Computed values

With DFT (r2SCAN), we obtain for W2Ir3B5 (Imm2) a ⟨V_Bader⟩(W) of 11.9 Å3, a ⟨V_Bader⟩(Ir) of 16.2 Å3 and a ⟨V_Bader⟩(B) of 6.8 Å3.
Calculations on Zr5ZnBi3 (P63/mcm) with DFT (r2SCAN) yield a ⟨V_Bader⟩(Zr) of 17.3 Å3, a ⟨V_Bader⟩(Zn) of 20.0 Å3 and a ⟨V_Bader⟩(Bi) of 30.8 Å3.